First-principles data

With rVV10, we obtain for CaC2-type LuC2 in I4/mmm a formation energy of -0.20 eV atom⁻¹. As measured, it has a formation enthalpy of -117 kJ/mol (298 K). With r2SCAN+rVV10, corrected for spin-orbit coupling, we obtain for AgBiP2Se6 in R-3 a formation energy of -0.21 eV atom⁻¹. With DFT-HSE06, we obtain for Na₂B₈O₁₃ (sodium octaborate) in P2₁/c, monoclinic a formation energy of -2.50 eV atom⁻¹. Measurements on it find a formation enthalpy of -1413.2 kcal/mol (298 K). Calculations on HgCdSBr in Cmmm, orthorhombic with r2SCAN-L yield a formation energy of -0.34 eV atom⁻¹.